Simulation summary

We ran r²SCAN + spin-orbit coupling on electrons in CaSn4Se5 (Immm) (remark: The undoped crystal's own electrons and holes change the coefficient by 10 μV/K or more up to 10¹⁸ per cm³ at 300 K, up to 10¹⁹ at 600 K and up to 10²⁰ at 900 K, and the second set's often at heavier doping and lower temperature too. Those values, of which some even have their sign reversed, hang on the gap, and on giving electrons and holes the same relaxation time. r2SCAN usually makes a gap too narrow. HSE06 gives these bands a gap of 0.23 eV) and found that its peak relaxation-time-normalized power factor at 600 K is 26 ×10¹⁰ W/(m K² s) and its peak relaxation-time-normalized power factor at 900 K is 51 ×10¹⁰ W/(m K² s).

We ran HSE06 + spin-orbit coupling on electrons in trigonal WMo₃Se₄S₄ (P3m1) and found that its peak relaxation-time-normalized power factor at room temperature is 4.2 ×10¹⁰ W/(m K² s), its peak relaxation-time-normalized power factor at 600 K is 10 ×10¹⁰ W/(m K² s) and its peak relaxation-time-normalized power factor at 900 K is 18 ×10¹⁰ W/(m K² s).

We ran HSE06 + spin-orbit coupling on electrons in trigonal GeAs₄Se₇ (P3̄m1) and found that its peak relaxation-time-normalized power factor at room temperature is 19 ×10¹⁰ W/(m K² s), its peak relaxation-time-normalized power factor at 600 K is 42 ×10¹⁰ W/(m K² s) and its peak relaxation-time-normalized power factor at 900 K is 60 ×10¹⁰ W/(m K² s).

When holes in hexagonal-diamond germanium is calculated with HSE06 + spin-orbit coupling, the maximum S²σ/τ at room temperature for abs(S) ≥ 100 μV/K is 2.5 ×10¹⁰ W/(m K² s), the maximum S²σ/τ at 600 K for abs(S) ≥ 100 μV/K is 10 ×10¹⁰ W/(m K² s) and the maximum S²σ/τ at 900 K for abs(S) ≥ 100 μV/K is 22 ×10¹⁰ W/(m K² s).